{"compound": "Ge3Si", "space_group": "P3m1, no. 156", "system": "(11-20) surface, H-terminated 6.0 Å slab", "method": "PET-OMAD-S (machine-learned potential)", "surface energy referenced to the bulk and molecular H2 [J m⁻²]": 0.271}
{"compound": "titanium monosilicide", "space_group": "Cmmm, no. 65", "system": "(100) surface, 9.0 Å thick film", "method": "DFT (LDA)", "remark": "doubtful: it includes the strain energy of another functional's geometry", "specific surface energy [J m⁻²]": 1.94}
{"compound": "hexagonal yttrium oxide", "space_group": "P-3m1, no. 164", "method": "DFT-r2SCAN", "direction-averaged hole mass m_h (harmonic mean) [mₑ]": 0.948}
{"compound": "wurtzite MgSe", "space_group": "P63mc", "system": "(11-20) surface, 8.4 Å film", "method": "r2SCAN+D3(BJ)", "valence band maximum below the vacuum level [eV]": 6.60}